First-principles data

Within DFT-PBEsol, WNbO5 (space group I4mm) (pressure: 8 GPa) is found to have a density of states within about 0.2 eV of the Fermi level of 0.251 states/eV per atom.
Within PBEsol+D3(BJ), La2NP (space group R-3m) (+1% equibiaxial strain in (0001)) (remark: doubtful) is found to have a density of states within about 0.2 eV of the Fermi level of 0.108 states/eV per atom.
Cu3Co3FeW (space group P-4m2) was studied in DFT (LDA), where its density of states within about 0.2 eV of the Fermi level equals 0.958 states/eV per atom, its spin polarisation near the Fermi level equals -46.44 % and its largest spin moment on one atom equals 2.671 μB.
Within DFT-PBE, GeSiCSn (space group R3m) is found to have a density of states within about 0.2 eV of the Fermi level of 0.206 states/eV per atom.
Within DFT (LDA), PdNi3Ge2Si2 (space group Pm) (+0.8% biaxial strain in the (100) plane) is found to have a density of states within about 0.2 eV of the Fermi level of 0.280 states/eV per atom and a mean in-plane stress, positive in tension of 1.833 GPa.
Within DFT (LDA), VTiGe2Si2 (space group C2) is found to have a density of states within about 0.2 eV of the Fermi level of 0.355 states/eV per atom.
Zn2SeTe (space group R-3m) was studied in DFT (LDA), where its density of states within about 0.2 eV of the Fermi level equals 0.321 states/eV per atom and its mean Fermi velocity equals 6.429 10⁵ m/s.
NiIn3 (space group Immm) was studied in DFT-PBE, where its density of states within about 0.2 eV of the Fermi level equals 0.442 states/eV per atom and its mean Fermi velocity equals 8.686 10⁵ m/s.
PbCu2NP (space group P4/mmm) was studied in LDA (VWN), where its density of states within about 0.2 eV of the Fermi level equals 0.660 states/eV per atom.
bcc In (uniaxial strain ε = -2% along [111]) was studied in BLYP, where its density of states within about 0.2 eV of the Fermi level equals 0.527 states/eV per atom, its mean Fermi velocity equals 12.06 10⁵ m/s, its energy relative to the unstrained cell equals -0.449 meV/atom and its uniaxial stress, positive in tension equals 0.131 GPa.
GaCrF5 (space group Immm) was studied in DFT-PBE, where its density of states within about 0.2 eV of the Fermi level equals 0.157 states/eV per atom, its spin polarisation near the Fermi level equals 100 % and its largest spin moment on one atom equals 3.711 μB.
ordered W0.5Mo0.5B (space group I-4m2) was studied in DFT-PBE, where its density of states within about 0.2 eV of the Fermi level equals 0.326 states/eV per atom.
Within DFT-PBE, Mo5Ta (space group Cmmm) (+2% equibiaxial strain in (001)) (remark: doubtful: the average over energy may be far from the value at the Fermi level itself, and can even change the other way) is found to have a density of states within about 0.2 eV of the Fermi level of 0.547 states/eV per atom.
Within DFT-r2SCAN, TiPtSi2 (space group Pmmm) is found to have a density of states within about 0.2 eV of the Fermi level of 0.519 states/eV per atom and a mean Fermi velocity of 4.938 10⁵ m/s.
ZrTaNb2N4 (space group P-6m2) (+3% uniaxial strain along [0001], other dimensions held) was studied in rev-vdW-DF2, where its density of states within about 0.2 eV of the Fermi level equals 0.234 states/eV per atom, its energy relative to the unstrained cell equals 18.32 meV/atom and its uniaxial stress, positive in tension equals 17.15 GPa.
Within PBE+D3(BJ), ReTaSe3Te (space group P3m1) (pressure: 3 GPa) is found to have a density of states within about 0.2 eV of the Fermi level of 0.818 states/eV per atom and a spin polarisation near the Fermi level of 8.08 %.